Pt<sub>4</sub>S<sub>2</sub>Se<sub>3</sub>Te<sub>3</sub>, Bi-on-Te substitution (Bi<sub>Te</sub>) (site 1 of 3) in a sheet, sublattice concentration 1/6 by r2SCAN+D3(BJ)-ATM (remark: doubtful) => work function Φ 4.65 eV
InGa<sub>4</sub>PSb<sub>4</sub> (R3m, rhombohedral), neutral Ga interstitial (Ga<sub>i</sub>), 30-atom supercell, elemental reference states by HSE06 (remark: doubtful: it includes the strain energy of another functional's geometry) => formation enthalpy 1.90 eV
ZrPdIn<sub>5</sub> (P4/mmm, tetragonal), Ni-on-Pd substitution (Ni<sub>Pd</sub>), sublattice concentration 1/4 by LDA => near-Fermi-level density of states (DOS, window half-width ≈ 0.4 eV) 0.506 states/eV per atom
Mg3YCu3 (P63/m), (0001) surface, 4.4 Å film by LDA => work function Φ 3.69 eV
Cd<sub>2</sub>MgZnO<sub>4</sub> (P1, triclinic) by r²SCAN => E<sub>form</sub> -1.71 eV atom⁻¹
TaMoN (P4/nmm, tetragonal), Li-on-Mo substitution (Li<sub>Mo</sub>), sublattice concentration 1/8 by HSE06 => near-Fermi-level density of states (DOS, window half-width ≈ 0.4 eV) 0.258 states/eV per atom
Cs<sub>2</sub>MoOBr<sub>5</sub> (I4mm, tetragonal) by HSE06 => highest spin moment of any atom 0.480 μB
Pt<sub>5</sub>SSe<sub>9</sub> (P3m1, trigonal), neutral Se monovacancy (V<sub>Se</sub>) (site 2 of 9), 60-atom supercell, elemental reference states by GAM (remark: doubtful: it includes the strain energy of another functional's geometry) => formation enthalpy 0.57 eV
Sc<sub>2</sub>C (P-3m1, trigonal), Ca-on-Sc substitution (Ca<sub>Sc</sub>), sublattice concentration 1/18 by r²SCAN => lattice constant a 3.341 Å, c 5.723 Å, average of the 3 shortest interatomic distances from the doping site 2.533 Å, volume change per atom 2.176 %
Sn<sub>2</sub>Ge<sub>11</sub>Si<sub>3</sub> (Pm, monoclinic) by HSE06 => calculated max. energy gap near E<sub>F</sub> 0.350 eV, calculated energy gap between occupied and unoccupied states 0.350 eV
V<sub>4</sub>Fe<sub>5</sub>Al (P4/mmm, tetragonal), (110) facet, d<sub>slab</sub> = 6.0 Å by r2SCAN+rVV10 (remark: doubtful) => net magnetic moment μ 0.35 μB/atom
ScBiRu2O6 (R3), neutral Ru vacancy (site 1 of 2), 30-atom cell by HSE06 (remark: doubtful: the average over energy may be far from the value at the Fermi level itself, and can even change the other way) => near-Fermi-level density of states (DOS, window half-width ≈ 0.4 eV) 0.404 states/eV per atom
β-W-type Nb<sub>3</sub>In, Zn-on-Nb substitution (Zn<sub>Nb</sub>), sublattice concentration 1/24 by r2SCAN+SOC (remark: doubtful: it includes the strain energy of another functional's geometry) => substitution energy -0.02 eV
Mg<sub>2</sub>CoBr<sub>6</sub> (P-31m, trigonal), free-standing 2D crystal, 1L by r2SCAN+rVV10 => average nearest-neighbor distance ⟨d<sub>NN</sub>⟩ 2.613 Å, height difference Δz between the highest and lowest atoms 2.953 Å, lattice constant a 6.560 Å
Ba<sub>2</sub>RuInO<sub>6</sub> (Fm-3m, cubic) by r²SCAN (remark: not the ground state) => highest spin moment of any atom 1.759 μB
HfIrSb (P-42m, tetragonal) by HSE06 => near-Fermi-level density of states (DOS, window half-width ≈ 0.4 eV) 0.130 states/eV per atom
MgZnGe2P4 (I-4) by PBEsol => effective mass of electrons 0.21 m_e
ZnAl<sub>5</sub> (P2/m, monoclinic) by vdW-DF-cx => near-Fermi-level density of states (DOS, window half-width ≈ 0.4 eV) 0.356 states/eV per atom
RhNiSi<sub>2</sub> (P4mm, tetragonal), Sb-on-Si substitution (Sb<sub>Si</sub>) (next to 4 Ni, 2 Rh and 4 Si), sublattice concentration 1/16 by AM05 (remark: doubtful: it includes the strain energy of another functional's geometry) => substitution energy 1.53 eV
LaPt (Cmcm, orthorhombic), neutral Pt monovacancy (V<sub>Pt</sub>), 24-atom simulation cell by PBEsol => near-Fermi-level density of states (DOS, window half-width ≈ 0.4 eV) 0.728 states/eV per atom
Ba<sub>2</sub>AuCu (R3m, rhombohedral), (11-20) facet, d<sub>slab</sub> = 4.5 Å by r2SCAN+D4 => calculated band gap 0.00 eV
famatinite-type InGa<sub>3</sub>N<sub>4</sub>, (100) facet, d<sub>slab</sub> = 6.9 Å by PBEsol (remark: doubtful: the cell isn't fully relaxed) => work function Φ 4.73 eV
ReO3 (P6/mmm), (10-10) surface, 6.2 Å film by r²SCAN => surface formation energy 0.97 J/m²
Hf<sub>2</sub>TaS<sub>4</sub>Se<sub>2</sub> (C2/m, monoclinic), free-standing 2D crystal, 1L by SCAN+rVV10 => calculated band gap 0.00 eV
YIr2GaSi (P4/nmm), (100) surface, 8.1 Å film by HSE06 => near-Fermi-level density of states (DOS, window half-width ≈ 0.2 eV) 0.485 states/eV per atom
Y<sub>2</sub>Ag<sub>2</sub>Sn (P4/mbm, tetragonal), (100) facet, d<sub>slab</sub> = 3.8 Å by r²SCAN => near-Fermi-level density of states (DOS, window half-width ≈ 0.2 eV) 0.738 states/eV per atom
Sr<sub>2</sub>PtZn (Amm2, orthorhombic), Ga-on-Zn substitution (Ga<sub>Zn</sub>), sublattice concentration 1/6 by r²SCAN => near-Fermi-level density of states (DOS, window half-width ≈ 0.4 eV) 0.556 states/eV per atom
HfV<sub>8</sub>Mo<sub>3</sub> (P3m1, trigonal) by r²SCAN => near-Fermi-level density of states (DOS, window half-width ≈ 0.4 eV) 0.738 states/eV per atom
LaYCo2 (Amm2), (010) surface, 10.0 Å film by WC => calculated band gap 0.00 eV
LaY3As4 (Cmmm), neutral La-on-Y antisite (site 1 of 2), 32-atom cell, from the pure elements by LDA (remark: doubtful: it includes the strain energy of another functional's geometry) => formation enthalpy 0.18 eV
Au<sub>2</sub>In<sub>2</sub>Bi (Cmc2<sub>1</sub>, orthorhombic), (100) facet, d<sub>slab</sub> = 8.6 Å by HSE06 => near-Fermi-level density of states (DOS, window half-width ≈ 0.2 eV) 0.285 states/eV per atom
RbKSrCr2O8 (R3m) by PBEsol => effective mass of electrons 2.70 m_e